First-principles data

SevenNet-0 (machine-learned potential) predicts that AlCdInO4 (space group R3m) has a second-order elastic constant C44 of 24.61 GPa, an isotropic Poisson ratio (VRH) of 0.390, a polycrystalline longitudinal sound velocity of 5.701 km/s, a S-wave velocity of the polycrystalline material of 2.426 km/s and a Debye characteristic temperature from elastic data of 349.6 K.
GGA-PBE gives ordered Hf₀.₄Ti₀.₆C (space group R3̄m) (+1% biaxial strain in the (0001) plane) a cell length a of 3.198 Å, a c of 38.33 Å, a calculated density of 8.226 g/cm³, an average distance from each atom to its closest neighbor of 2.238 Å, a minimum distance from C to its nearest neighbors of 2.214 Å and a maximum first-shell C–neighbour separation r_max of 2.293 Å.
revPBE+D3(BJ) predicts that Sb₂AsPO₁₀ (space group C2) (-2.25% uniaxial strain along [001], other dimensions held) has an effective mass of electrons of 0.56 m_0.
GGA-PBEsol predicts that NiScP (space group F4̄3m) has a G_VRH of 77.53 GPa, a VRH Young's modulus of 196.9 GPa, a second-order elastic constant C11 of 242.6 GPa, a second-order elastic constant C12 of 92.87 GPa and a second-order elastic constant C44 of 79.37 GPa.
optB88-vdW gives MoVS₂Se₂ (space group P3m1) a spin polarization P close to the Fermi level of -36.99 % and a maximum local spin moment of 0.719 μ_B.
SevenNet-l3i5 (machine-learned potential) predicts that Ti3Mo3Al2C4 (space group P3m1) has a volume of 12.6 Å^3/atom.
MACE-MPA-0 (machine-learned potential) predicts that Zn₆MgO₇ (space group Imm2) has a lowest zone-center optical phonon frequency (negative if imaginary) of 56.96 cm^-1.
SevenNet-l3i5 (machine-learned potential) gives CrMoW₃N₅ (space group P3m1) (-0.5% uniaxial strain along [0001]) a volume of 10.1 Å^3/atom.
SevenNet-l3i5 (machine-learned potential) gives cubic BAs (space group F-43m) (+1% biaxial strain in the (001) plane) an E(ε) − E(0) of 1.627 meV/atom and a direction-averaged in-plane stress σ_ip (positive for tension) of 1.865 GPa.
GGA-PBEsol gives tetragonal Ni₂BaAs₂ (+1.5% biaxial strain in the (001) plane) a DOS at the Fermi level of 0.726 states/eV per atom, an E(ε) − E(0) of 2.178 meV/atom and a direction-averaged in-plane stress σ_ip (positive for tension) of 1.367 GPa.
rSCAN predicts that NbTi3Si8 (space group Pmm2) (+1% uniaxial strain along [100]) (remark: doubtful: the average over energy may be far from the value at the Fermi level itself, and can even change the other way) has an electronic density of states near the Fermi level (within about 0.4 eV) of 0.304 states/eV per atom.
PBE+D3(BJ) predicts that ordered W₀.₅Mo₀.₅S₀.₇₅Se₁.₂₅ (space group Pm) (+2.4% biaxial strain in the (001) plane) has a harmonic mean of the directional hole effective masses of 0.740 m_0, an E(ε) − E(0) of 15.87 meV/atom and a direction-averaged in-plane stress σ_ip (positive for tension) of 5.483 GPa.
GGA-PBEsol predicts that cubic TiSrO₃ (remark: doubtful) has a lowest zone-center optical phonon frequency (negative if imaginary) of -70.18 cm^-1.
SCAN predicts that CoFeB (space group Fmmm) has an electronic density of states near the Fermi level (within about 0.2 eV) of 0.520 states/eV per atom, a spin polarization P close to the Fermi level of -58.22 % and a maximum local spin moment of 2.401 μ_B.
GGA-PBE predicts that orthorhombic K₃SbS₄ has an effective mass of electrons of 0.57 m_0.
DFT-LDA predicts that Na₆SbBi (space group P6̄m2) has a ΔH_f of -0.44 eV per atom.
GW (G0W0 from PBE) gives CdF₂ (space group P4₂/mnm) a calculated bandgap energy of 5.51 eV. Experimentally, CdF2 (Fm-3m) has a band gap of 8.0 eV (approximate).
r²SCAN gives ordered W₀.₂₅Mo₀.₇₅N (space group P6₃mc) (at 2.5 GPa) a change in cell volume of -0.684 %.
GGA-PBEsol predicts that Fe (space group Fm3̄m) (+1.6% biaxial strain in the (001) plane, other dimensions held) (remark: doubtful) has an electronic density of states near the Fermi level (within about 0.2 eV) of 1.708 states/eV per atom, a mean Fermi velocity ⟨v_F⟩ of 3.595 10⁵ m/s, an E(ε) − E(0) of 10.56 meV/atom and a direction-averaged in-plane stress σ_ip (positive for tension) of 10.55 GPa.
r²SCAN predicts that MgCNi₃ (space group Pm3̄m) (at 6 GPa) has a volume of 10.5 Å^3/atom.
GGA-PBE predicts that ordered InP₀.₅As₀.₅ (space group C2) has a cell length a of 6.072 Å, a cell length b of 18.22 Å, a c of 6.073 Å, a calculated density of 4.975 g/cm³, an average distance from each atom to its closest neighbor of 2.612 Å and an angle β between the conventional lattice vectors a and c of 90.00 deg.
r²SCAN gives FeVGe (space group P6̄2m) a net magnetization of 0.55 μ_B/atom.
GGA-PBEsol predicts that TaRuO4 (space group P21/c) has a maximum local spin moment of 0.465 μ_B.
GGA-PBE predicts that a 2D form of ordered PtS₀.₅Se₁.₅ (on the lattice of Ge2SSe3) (remark: doubtful) has a CBM depth below vacuum of 4.17 eV.
rSCAN gives InCuO₂ (space group P4mm) (remark: doubtful: it includes the strain energy of another functional's geometry) a ΔH_f of -0.88 eV per atom.
GGA-PBEsol predicts that Li₂SbNbO₆ (space group R3̄) has a lowest zone-center optical phonon frequency (negative if imaginary) of 126.6 cm^-1.
DFT-LDA predicts that SiGe3 (space group P-4m2) (+1.2% biaxial strain in the (001) plane) has a lowest zone-center optical phonon frequency (negative if imaginary) of 89.93 cm^-1.
GGA-PBE predicts that PbMg₂PBr₃ (space group P4/mmm) has an electronic density of states near the Fermi level (within about 0.2 eV) of 0.120 states/eV per atom.
r²SCAN predicts that Ag2CuSn (space group P3m1) (at 20 GPa) has a cell length a of 2.896 Å, a c of 8.554 Å, a calculated density of 10.64 g/cm³, an average distance from each atom to its closest neighbor of 2.637 Å, a minimum distance from Sn to its nearest neighbors of 2.637 Å and a maximum first-shell Sn–neighbour separation r_max of 2.896 Å.
GGA-PBE predicts that ordered Sn₀.₀₆₂₅Si₀.₄₃₇₅Ge₀.₅ (space group P4̄m2) (at 4 GPa) has a calculated direct band gap of 0.262 eV.
GGA-PBE gives Sn2LaTaO6 (space group C2/m) (remark: doubtful) a harmonic mean of the directional hole effective masses of 1.004 m_0.
MACE-MPA-0 (machine-learned potential) predicts that Zn₅Co₅CdCa (space group P3m1) (remark: without LO-TO splitting) has a highest Γ-point phonon frequency of 296 cm^-1.